First-principles data

With RPBE, we obtain for a single Ru adatom at a B step (with a triangular microfacet) of Ru(0001) (remark: the same calculation in r2SCAN+rVV10 missed its lab check on barriers; functionals disagree on its spin) an upper-terrace diffusion barrier (hopping) of 0.570 eV, an edge-diffusion activation barrier at the lower step edge (hop mechanism) of 0.581 eV, a step-edge crossing barrier for a downward hop, referenced to the adatom at the upper edge of 0.507 eV, an E_ES (hopping), descent saddle relative to terrace saddle of 0.177 eV, a downhill exchange barrier at the step, from the upper edge of 0.568 eV and an Ehrlich-Schwoebel (ES) barrier, exchange mechanism, as descent saddle minus terrace saddle of 0.238 eV.